| Formula | Symmetry | System | Theory | Result |
|---|---|---|---|---|
| NiAs-type IrSn | - | - | optB88-vdW | mean density of states in a window of roughly ±0.4 eV centred on E_F 0.430 states/eV per atom |
| BaSrC4 | Cm, No. 8 | 1:1 superlattice | HSE06 | ΔE_f 0.0 eV/atom |
| Al2SeSCl2 | Pm, No. 6 | - | TPSS | electron effective mass m* 0.40 m₀ |
| SnBiTe3 | P21/m, No. 11 | - | rev-vdW-DF2 | ΔE_f -0.2 eV/atom |
| HfZrGe4 | Amm2, No. 38 | 1:1 superlattice | PET-MAD-S 1.6 (machine-learned potential) | Hill shear modulus 68.24 GPa; Hill-averaged Young's modulus 167.8 GPa; maximum phonon frequency at Γ (simulation cell) 245.1 cm-1; Hill-averaged Poisson ratio 0.229; polycrystalline longitudinal sound velocity 4.752 km/s; transverse elastic wave velocity in the polycrystal 2.817 km/s |
| PbTiS3 | Pm-3m | - | PBEsol+DMFT | largest persistent d-electron local moment in the paramagnet 0.032 μ_B; maximum short-time (τ = 0) d-shell moment 1.463 μ_B; quasiparticle mass renormalisation 1.050 |
| Ge | P43212 | - | PBEsol | optical transition energy (median) 1.953 eV |
| inverse Heusler Fe2CoSi | F-43m | - | LAK | reflectance at 589 nm 58.38 %; refractive index n (λ = 589 nm) 4.170; imaginary refractive index (589 nm) 3.654; refractive index n (λ = 193 nm) 2.118; imaginary refractive index (193 nm) 1.661 |
| AsPTe2S4 | P1, No. 1 | 1:1 superlattice | LDA | calculated bandgap 0.7 eV |
| SrPt2Sb2 | P4/nmm, No. 129 | - | r2SCAN+rVV10 | mean density of states in a window of roughly ±0.4 eV centred on E_F 0.463 states/eV per atom |
| W2SiGe3 | Amm2 | - | PET-MAD-S 1.6 (machine-learned potential) | cell volume per atom 15 A^3/atom |
| Sc4ZrTiO2 | P-3m1, No. 164 | 2:2 superlattice | r2SCAN | ρ_calc 4.346 g/cm3; mean nearest-neighbor separation 2.464 Å; unit cell dimension a 3.162 Å; c-axis lattice parameter 30.97 Å; average nearest-neighbor distance around Zr (CN = 12) 3.198 Å; average nearest-neighbor distance around Ti (CN = 12) 3.098 Å |